SrMgAl in C2/m was studied in r2SCAN, where its mean atoms-in-molecules (AIM) basin volume for Sr equals 22.7 Å^3, its mean atoms-in-molecules (AIM) basin volume for Mg equals 18.6 Å^3 and its mean atoms-in-molecules (AIM) basin volume for Al equals 45.6 Å^3.
Within r2SCAN+rVV10, Tl2MgSnCl6 in P21/c is found to have a Bader partial charge averaged over Tl sites of 0.77 e, a Bader partial charge averaged over Mg sites of 1.74 e, a Bader partial charge averaged over Sn sites of 1.37 e and a Bader partial charge averaged over Cl sites of -0.77 e.